At the r2SCAN level, the (11-1) surface of Mg3ZnO4 in Cm shows a surface energy of 1.40 J/m2.
According to r2SCAN, Mn<sub>5</sub>Fe<sub>5</sub>Si<sub>6</sub> (001) in Amm2 has a surface energy of 2.02 J/m2.
According to r²SCAN+rVV10, GdZnSi<sub>3</sub> (213) in I4mm has a surface energy of 0.86 J/m2.
At the r²SCAN+rVV10 level, chalcopyrite AgAlTe<sub>2</sub> (110) shows a surface energy of 0.43 J/m2.
According to r2SCAN, Sr<sub>3</sub>Pt<sub>4</sub>Cd<sub>7</sub> (40-1) in C2/m has a surface energy of 0.80 J/m2.
At the r2SCAN level, NiAs-type IrSn (21-30) in P6<sub>3</sub>/mmc shows a surface energy of 1.56 J/m2.
At the r²SCAN+U level, MgNi<sub>2</sub>F<sub>6</sub> (11-20) in P-31m shows a surface energy of 0.84 J/m2.
At the r²SCAN+rVV10 level, the (111) facet of koechlinite (Bi<sub>2</sub>MoO<sub>6</sub>) shows a surface energy of 0.80 J/m2.